DFT results

vdW-DF-cx gives Al₂YLaO₆ (space group R32) (+2.4% [0001] uniaxial strain, lateral dimensions fixed) an electron effective mass of 1.30 mₑ.

r2SCAN meta-GGA predicts that ordered ZnSe₀.₅S₀.₅ (space group P3m1) has an electron effective mass of 0.16 mₑ.

DFT-LDA predicts that clinopyroxene MgGeO3 (space group C2/c) (+3.6% uniaxial strain along [001], other dimensions held) has an electron effective mass of 0.34 mₑ.

GGA-PBE predicts that SnPbK₂Br₆ (space group P4/mmm) (2 GPa) has an electron effective mass of 0.12 mₑ.

PBE+D3 predicts that Cs₂O (dicesium oxide) (space group R-3m) (shear strain of +3% between the [0001] and [1-100] directions) (remark: doubtful: it relaxed to a cell whose proportions differ from the given one's by over 8%) has an electron effective mass of 0.34 mₑ.

optB88-vdW predicts that chalcopyrite zinc germanium diphosphide has an electron effective mass of 0.08 mₑ.

r2SCAN meta-GGA predicts that a two-dimensional (2D) nanosheet of TiZrPtS₆ has an electron effective mass of 1.15 mₑ.

GGA-PBEsol gives AlInO₃ (space group R3c) (+1.5% [1-100] uniaxial strain, lateral dimensions fixed) an electron effective mass of 0.28 mₑ.